Relaxed structures from a DFT study of interstitial Ni at the 90° Shockley partial in Si (Fd-3m)

They can include metastable forms and reference structures, such as a clean host or a free molecule. Learned potentials proposed many of the starting structures, and made any amorphous part.

The defect in the dipole's cell (NiSi576), relaxed in r2SCAN:
577
Lattice="18.8433 -18.9121 -0.0004 21.0148 18.9121 -0.0003 0 0 15.3992" pbc="T T T"
Si 16.454 -12.989 0.05
Si 23.083 -12.99 0.045
Si 18.67 -12.202 0.041
Si 25.256 -12.155 0.036
Si 11.923 -9.864 0.034
Si 14.163 -9.056 0.001
Si 9.705 -5.789 0.048
Si 30.707 5.746 0.034
Si 26.256 9.053 0.001
Si 28.495 9.853 0.033
Si 15.166 12.175 0.034
Si 21.753 12.212 0.041
Si 17.34 13.004 0.044
Si 21.007 -16.151 0.106
Si 16.553 -15.348 0.093
Si 7.475 -6.658 0.053
Si 9.695 -3.372 0.069
Si 31.75 -2.822 0.112
Si 5.066 -2.748 0.112
Si 35.355 2.759 0.113
Si 8.648 2.898 0.129
Si 30.762 3.297 0.078
Si 4.34 3.569 0.104
Si 32.936 6.642 0.052
Si 23.968 12.999 0.051
Si 17.24 15.357 0.103
Si 23.87 15.359 0.096
Si 19.417 16.163 0.105
Si 37.948 -0.391 0.198
Si 2.481 0.404 0.198
Si 4.738 -0.392 0.264
Si 35.694 0.41 0.28
Si 9.091 0.62 0.534
Si 31.233 -0.549 0.556
Si 11.361 0.629 1.423
Si 29.003 -0.648 1.531
Si 15.744 -0.395 1.688
Si 18.006 0.396 1.749
Si 24.68 0.408 1.696
Si 26.36 -5.933 1.843
Si 26.413 -3.599 1.809
Si 13.149 -3.474 1.823
Si 19.902 -3.54 1.823
Si 28.625 -2.933 1.816
Si 15.449 -2.741 1.816
Si 22.139 -2.734 1.813
Si 22.416 -0.385 1.751
Si 18.286 2.745 1.811
Si 24.986 2.753 1.815
Si 11.776 2.911 1.782
Si 27.293 3.481 1.838
Si 13.991 3.597 1.799
Si 20.523 3.551 1.823
Si 14.053 5.936 1.84
Si 15.295 -9.837 1.93
Si 21.944 -9.846 1.917
Si 28.52 -9.793 1.862
Si 17.527 -9.053 1.917
Si 24.139 -9.041 1.906
Si 30.736 -6.78 1.859
Si 17.56 -6.69 1.874
Si 24.157 -6.699 1.865
Si 13.084 -5.856 1.879
Si 19.793 -5.899 1.864
Si 20.63 5.91 1.863
Si 27.34 5.86 1.883
Si 16.258 6.706 1.862
Si 22.864 6.701 1.874
Si 9.686 6.802 1.858
Si 16.279 9.05 1.903
Si 22.898 9.064 1.917
Si 11.904 9.815 1.863
Si 25.13 9.847 1.93
Si 18.476 9.856 1.916
Si 17.693 -16.142 2.028
Si 19.891 -15.349 2.022
Si 13.093 -13.014 1.985
Si 19.785 -12.994 1.972
Si 15.319 -12.206 1.969
Si 21.982 -12.2 1.964
Si 10.814 -9.029 1.959
Si 10.827 -6.623 1.96
Si 32.909 -5.956 1.954
Si 6.319 -5.887 1.983
Si 32.845 -3.616 2.016
Si 6.245 -3.514 2.023
Si 34.987 -2.756 2.038
Si 8.466 -2.649 2.03
Si 5.439 2.77 2.039
Si 34.203 3.53 2.037
Si 7.567 3.663 2.041
Si 7.508 5.995 1.967
Si 29.601 6.613 1.95
Si 29.613 9.023 1.955
Si 18.44 12.21 1.962
Si 25.107 12.218 1.969
Si 20.638 13.004 1.972
Si 20.533 15.36 2.022
Si 22.73 16.153 2.029
Si 1.411 -0.399 2.117
Si 39.018 0.411 2.117
Si 31.995 2.661 2.05
Si 34.615 -0.413 2.213
Si 5.806 0.423 2.212
Si 8.086 -0.311 2.393
Si 32.336 0.325 2.39
Si 12.374 -0.304 3.417
Si 28.019 0.318 3.481
Si 25.736 -0.398 3.608
Si 14.669 0.406 3.588
Si 16.553 -3.538 3.747
Si 23.197 -3.53 3.746
Si 18.815 -2.749 3.745
Si 25.418 -2.742 3.727
Si 12.025 -2.646 3.74
Si 19.083 -0.398 3.681
Si 21.339 0.41 3.683
Si 14.997 2.75 3.716
Si 21.612 2.761 3.743
Si 17.22 3.54 3.739
Si 23.875 3.549 3.745
Si 10.773 3.76 3.733
Si 18.638 -9.841 3.848
Si 25.224 -9.825 3.836
Si 27.421 -9.05 3.791
Si 20.852 -9.048 3.837
Si 14.198 -6.667 3.809
Si 20.883 -6.69 3.795
Si 27.422 -6.731 3.773
Si 29.644 -6.063 3.781
Si 16.453 -5.901 3.794
Si 23.097 -5.887 3.785
Si 29.65 -3.762 3.754
Si 28.406 2.657 3.756
Si 17.324 5.896 3.78
Si 23.971 5.912 3.794
Si 10.779 6.065 3.771
Si 12.998 6.743 3.769
Si 19.538 6.7 3.792
Si 26.225 6.677 3.809
Si 13 9.063 3.789
Si 19.57 9.059 3.835
Si 15.195 9.845 3.828
Si 21.785 9.852 3.846
Si 16.457 -12.988 3.901
Si 23.082 -12.992 3.895
Si 18.672 -12.201 3.892
Si 25.255 -12.159 3.886
Si 11.93 -9.849 3.884
Si 14.169 -9.048 3.851
Si 7.476 -6.658 3.901
Si 9.706 -5.788 3.897
Si 9.695 -3.372 3.919
Si 30.737 3.382 3.92
Si 30.719 5.796 3.895
Si 32.95 6.665 3.903
Si 26.255 9.058 3.851
Si 28.496 9.853 3.879
Si 15.163 12.182 3.873
Si 21.754 12.212 3.89
Si 17.34 13.004 3.893
Si 23.969 12.999 3.899
Si 23.871 15.359 3.945
Si 21.007 -16.151 3.955
Si 16.565 -15.347 3.951
Si 31.772 -2.882 3.968
Si 5.067 -2.748 3.96
Si 37.944 -0.393 4.046
Si 2.484 0.404 4.047
Si 35.373 2.759 3.969
Si 8.647 2.898 3.978
Si 4.34 3.568 3.954
Si 17.242 15.355 3.952
Si 19.418 16.163 3.954
Si 4.74 -0.392 4.113
Si 35.686 0.402 4.113
Si 31.33 -0.605 4.377
Si 9.089 0.62 4.383
Si 29.069 -0.618 5.305
Si 11.36 0.629 5.272
Si 15.746 -0.394 5.538
Si 28.648 -2.902 5.647
Si 22.409 -0.384 5.606
Si 18.009 0.396 5.601
Si 24.667 0.408 5.551
Si 11.776 2.911 5.632
Si 13.99 3.598 5.649
Si 28.519 -9.798 5.714
Si 30.739 -6.793 5.715
Si 17.559 -6.69 5.725
Si 24.164 -6.693 5.715
Si 13.085 -5.853 5.729
Si 19.792 -5.899 5.716
Si 26.37 -5.924 5.693
Si 26.432 -3.586 5.656
Si 13.149 -3.472 5.673
Si 19.899 -3.54 5.676
Si 15.45 -2.74 5.667
Si 22.134 -2.734 5.667
Si 18.286 2.746 5.66
Si 24.973 2.753 5.667
Si 27.274 3.488 5.68
Si 20.522 3.552 5.672
Si 14.052 5.937 5.69
Si 20.629 5.911 5.713
Si 27.337 5.868 5.731
Si 16.258 6.705 5.708
Si 22.862 6.702 5.723
Si 9.685 6.798 5.709
Si 16.28 9.049 5.747
Si 11.904 9.805 5.716
Si 13.093 -13.015 5.834
Si 19.787 -12.992 5.823
Si 15.32 -12.208 5.82
Si 21.984 -12.197 5.814
Si 15.295 -9.837 5.781
Si 21.947 -9.843 5.767
Si 17.526 -9.053 5.768
Si 10.814 -9.023 5.81
Si 24.142 -9.037 5.756
Si 10.827 -6.619 5.811
Si 32.916 -5.981 5.81
Si 6.318 -5.886 5.832
Si 7.507 5.992 5.818
Si 29.596 6.633 5.806
Si 29.61 9.036 5.808
Si 22.897 9.065 5.766
Si 25.128 9.85 5.779
Si 18.477 9.855 5.764
Si 18.441 12.208 5.81
Si 25.105 12.22 5.819
Si 20.639 13.003 5.82
Si 17.702 -16.141 5.881
Si 19.897 -15.348 5.874
Si 32.857 -3.649 5.876
Si 6.244 -3.514 5.872
Si 34.987 -2.759 5.887
Si 8.465 -2.648 5.88
Si 31.964 2.659 5.876
Si 5.437 2.768 5.89
Si 34.185 3.525 5.874
Si 7.566 3.66 5.891
Si 20.536 15.359 5.869
Si 22.733 16.152 5.878
Si 1.414 -0.4 5.964
Si 39.022 0.411 5.961
Si 34.622 -0.411 6.061
Si 5.805 0.421 6.063
Si 8.086 -0.311 6.243
Si 32.34 0.32 6.23
Si 12.374 -0.303 7.267
Si 28.052 0.316 7.292
Si 25.757 -0.394 7.444
Si 14.668 0.407 7.437
Si 19.083 -0.398 7.534
Si 21.339 0.411 7.538
Si 27.422 -9.049 7.641
Si 20.885 -6.688 7.645
Si 27.425 -6.729 7.623
Si 29.644 -6.053 7.626
Si 16.453 -5.9 7.645
Si 23.099 -5.884 7.635
Si 29.65 -3.749 7.595
Si 16.552 -3.537 7.599
Si 23.204 -3.528 7.594
Si 18.814 -2.749 7.597
Si 25.426 -2.737 7.572
Si 12.025 -2.645 7.589
Si 28.399 2.66 7.593
Si 14.997 2.751 7.565
Si 21.608 2.762 7.594
Si 17.219 3.543 7.588
Si 23.868 3.551 7.596
Si 10.773 3.758 7.583
Si 17.322 5.9 7.63
Si 23.969 5.914 7.643
Si 10.779 6.063 7.622
Si 12.998 6.741 7.622
Si 19.537 6.702 7.643
Si 13.001 9.061 7.644
Si 23.083 -12.991 7.746
Si 18.672 -12.2 7.742
Si 25.255 -12.158 7.736
Si 11.93 -9.847 7.734
Si 18.639 -9.84 7.698
Si 25.225 -9.824 7.686
Si 14.169 -9.047 7.701
Si 20.854 -9.047 7.687
Si 14.198 -6.666 7.659
Si 9.705 -5.786 7.748
Si 30.718 5.801 7.742
Si 26.222 6.682 7.658
Si 19.569 9.06 7.685
Si 26.253 9.062 7.7
Si 15.2 9.829 7.679
Si 21.785 9.853 7.697
Si 28.492 9.863 7.73
Si 15.174 12.159 7.723
Si 21.752 12.212 7.741
Si 17.344 13 7.742
Si 21.009 -16.152 7.808
Si 16.559 -15.347 7.796
Si 16.458 -12.987 7.75
Si 7.474 -6.652 7.752
Si 9.695 -3.37 7.769
Si 31.778 -2.89 7.814
Si 5.066 -2.749 7.812
Si 35.363 2.76 7.811
Si 8.647 2.897 7.829
Si 30.729 3.386 7.757
Si 4.341 3.568 7.805
Si 32.95 6.667 7.752
Si 23.968 12.999 7.751
Si 17.247 15.352 7.797
Si 23.869 15.358 7.797
Si 19.422 16.161 7.802
Si 37.955 -0.393 7.891
Si 2.48 0.402 7.899
Si 4.738 -0.393 7.964
Si 35.704 0.404 7.953
Si 31.331 -0.611 8.207
Si 9.09 0.619 8.234
Si 29.073 -0.609 9.146
Si 11.36 0.629 9.123
Si 15.742 -0.394 9.387
Si 18.003 0.398 9.449
Si 24.692 0.407 9.398
Si 26.372 -5.92 9.543
Si 26.437 -3.58 9.504
Si 13.148 -3.473 9.523
Si 19.904 -3.539 9.525
Si 28.653 -2.892 9.494
Si 15.448 -2.74 9.516
Si 22.141 -2.732 9.516
Si 22.425 -0.383 9.455
Si 18.283 2.747 9.51
Si 24.972 2.754 9.513
Si 11.776 2.911 9.482
Si 27.269 3.491 9.52
Si 13.991 3.597 9.5
Si 20.519 3.553 9.522
Si 14.053 5.935 9.541
Si 15.295 -9.837 9.63
Si 21.947 -9.842 9.617
Si 28.52 -9.796 9.564
Si 17.527 -9.053 9.618
Si 24.143 -9.035 9.606
Si 30.735 -6.78 9.566
Si 17.561 -6.69 9.575
Si 24.166 -6.69 9.564
Si 13.084 -5.853 9.579
Si 19.794 -5.898 9.566
Si 20.629 5.912 9.563
Si 27.335 5.869 9.576
Si 29.591 6.64 9.65
Si 16.258 6.706 9.563
Si 22.861 6.703 9.573
Si 9.686 6.8 9.559
Si 16.28 9.05 9.605
Si 22.896 9.066 9.617
Si 11.902 9.814 9.567
Si 25.129 9.847 9.632
Si 18.476 9.856 9.617
Si 17.694 -16.142 9.73
Si 19.891 -15.349 9.723
Si 13.093 -13.014 9.682
Si 19.786 -12.993 9.673
Si 15.32 -12.207 9.669
Si 21.984 -12.197 9.664
Si 10.814 -9.024 9.66
Si 10.827 -6.62 9.661
Si 32.924 -5.999 9.652
Si 6.318 -5.887 9.685
Si 32.875 -3.675 9.706
Si 6.244 -3.514 9.724
Si 34.993 -2.762 9.73
Si 8.465 -2.649 9.731
Si 31.961 2.667 9.71
Si 5.439 2.769 9.74
Si 34.183 3.527 9.72
Si 7.567 3.661 9.741
Si 7.507 5.993 9.668
Si 29.607 9.041 9.655
Si 18.439 12.21 9.664
Si 25.106 12.218 9.67
Si 20.638 13.004 9.673
Si 20.532 15.36 9.722
Si 22.73 16.152 9.73
Si 1.409 -0.4 9.818
Si 39.014 0.41 9.816
Si 34.64 -0.413 9.895
Si 5.805 0.421 9.913
Si 32.373 0.33 10.027
Si 8.085 -0.311 10.093
Si 12.373 -0.304 11.118
Si 28.085 0.322 11.159
Si 25.78 -0.392 11.297
Si 14.668 0.406 11.288
Si 16.551 -3.538 11.447
Si 23.21 -3.525 11.443
Si 18.812 -2.749 11.444
Si 25.434 -2.732 11.422
Si 12.024 -2.647 11.44
Si 19.08 -0.398 11.379
Si 21.335 0.41 11.378
Si 14.998 2.75 11.416
Si 28.395 2.667 11.431
Si 21.605 2.761 11.442
Si 17.22 3.541 11.44
Si 23.865 3.551 11.443
Si 10.774 3.759 11.433
Si 18.639 -9.841 11.548
Si 25.227 -9.822 11.536
Si 20.854 -9.046 11.537
Si 27.423 -9.046 11.491
Si 14.197 -6.667 11.508
Si 20.887 -6.687 11.495
Si 27.426 -6.725 11.472
Si 29.64 -6.036 11.48
Si 16.452 -5.901 11.494
Si 23.103 -5.882 11.484
Si 29.648 -3.727 11.452
Si 17.323 5.898 11.482
Si 23.968 5.912 11.492
Si 10.779 6.064 11.472
Si 12.998 6.743 11.47
Si 19.538 6.701 11.494
Si 26.224 6.672 11.511
Si 13 9.064 11.492
Si 19.57 9.059 11.536
Si 15.197 9.84 11.536
Si 21.785 9.852 11.548
Si 16.552 -15.349 11.647
Si 16.455 -12.989 11.601
Si 23.083 -12.99 11.595
Si 18.67 -12.201 11.592
Si 25.256 -12.156 11.586
Si 11.93 -9.849 11.584
Si 14.168 -9.048 11.55
Si 7.474 -6.658 11.604
Si 9.705 -5.789 11.599
Si 9.695 -3.372 11.619
Si 31.801 -2.928 11.635
Si 30.716 3.405 11.58
Si 30.714 5.811 11.58
Si 32.949 6.664 11.601
Si 26.255 9.054 11.552
Si 28.494 9.854 11.585
Si 15.166 12.175 11.587
Si 21.753 12.212 11.591
Si 17.339 13.005 11.595
Si 23.968 12.998 11.601
Si 23.87 15.358 11.647
Si 21.008 -16.151 11.656
Si 5.066 -2.748 11.662
Si 37.942 -0.393 11.749
Si 2.481 0.404 11.748
Si 35.354 2.755 11.662
Si 8.648 2.898 11.679
Si 4.34 3.569 11.654
Si 17.237 15.358 11.654
Si 19.416 16.162 11.657
Si 4.738 -0.392 11.814
Si 35.681 0.4 11.814
Si 31.404 -0.651 11.967
Si 9.09 0.619 12.084
Si 29.206 -0.524 13.009
Si 11.36 0.629 12.972
Si 15.744 -0.396 13.237
Si 24.665 0.411 13.221
Si 26.47 -3.553 13.35
Si 22.407 -0.385 13.297
Si 18.007 0.396 13.299
Si 11.776 2.911 13.332
Si 13.991 3.597 13.349
Si 28.52 -9.795 13.413
Si 30.735 -6.779 13.412
Si 17.557 -6.693 13.424
Si 24.177 -6.678 13.413
Si 13.084 -5.856 13.429
Si 19.791 -5.901 13.414
Si 26.386 -5.899 13.391
Si 13.148 -3.475 13.373
Si 19.899 -3.541 13.372
Si 28.685 -2.817 13.355
Si 15.449 -2.741 13.366
Si 22.135 -2.735 13.361
Si 18.286 2.745 13.361
Si 24.967 2.753 13.36
Si 27.269 3.466 13.371
Si 20.522 3.551 13.373
Si 14.053 5.936 13.39
Si 20.63 5.91 13.414
Si 27.335 5.85 13.431
Si 16.258 6.706 13.412
Si 22.863 6.701 13.424
Si 9.686 6.801 13.408
Si 11.903 9.815 13.414
Si 13.082 -13.032 13.533
Si 19.788 -12.99 13.522
Si 15.311 -12.217 13.519
Si 21.986 -12.193 13.513
Si 15.29 -9.844 13.48
Si 21.952 -9.837 13.466
Si 17.523 -9.057 13.467
Si 10.812 -9.031 13.511
Si 24.149 -9.026 13.455
Si 10.826 -6.624 13.511
Si 32.912 -5.969 13.519
Si 6.318 -5.887 13.534
Si 31.921 2.645 13.508
Si 7.508 5.994 13.517
Si 29.593 6.614 13.506
Si 29.609 9.024 13.511
Si 16.28 9.05 13.454
Si 22.898 9.064 13.467
Si 25.13 9.846 13.481
Si 18.476 9.856 13.466
Si 18.439 12.21 13.513
Si 25.106 12.217 13.52
Si 20.638 13.004 13.522
Si 17.695 -16.14 13.578
Si 19.893 -15.347 13.572
Si 32.844 -3.633 13.589
Si 6.244 -3.515 13.573
Si 34.98 -2.753 13.592
Si 8.465 -2.649 13.581
Si 5.439 2.769 13.589
Si 34.161 3.504 13.572
Si 7.567 3.662 13.591
Si 20.533 15.36 13.572
Si 22.73 16.153 13.579
Si 1.41 -0.399 13.666
Si 39.016 0.412 13.665
Si 34.629 -0.404 13.784
Si 32.33 0.307 13.835
Si 5.805 0.422 13.763
Si 8.086 -0.311 13.943
Ni 30.166 1.03 14.625
Si 12.374 -0.304 14.967
Si 25.71 -0.407 15.124
Si 27.991 0.293 15.086
Si 14.668 0.406 15.137
Si 19.083 -0.4 15.23
Si 21.338 0.41 15.231
Si 27.423 -9.043 15.339
Si 20.883 -6.69 15.343
Si 27.426 -6.722 15.321
Si 29.643 -6.038 15.324
Si 16.45 -5.904 15.344
Si 23.098 -5.888 15.332
Si 29.642 -3.729 15.298
Si 16.551 -3.54 15.297
Si 23.2 -3.533 15.288
Si 18.813 -2.751 15.294
Si 25.424 -2.75 15.265
Si 12.025 -2.646 15.289
Si 28.378 2.629 15.293
Si 14.998 2.75 15.265
Si 21.611 2.761 15.294
Si 17.22 3.541 15.289
Si 23.874 3.547 15.297
Si 10.773 3.759 15.283
Si 17.323 5.898 15.331
Si 23.971 5.91 15.344
Si 10.779 6.064 15.321
Si 12.998 6.743 15.319
Si 19.538 6.701 15.343
Si 13 9.063 15.34
Si 18.637 -9.842 15.397
Si 25.227 -9.821 15.385
Si 20.852 -9.048 15.386
Si 14.195 -6.673 15.358
Si 26.227 6.671 15.36
Si 19.57 9.06 15.385
Si 15.196 9.84 15.383
Si 21.785 9.852 15.397
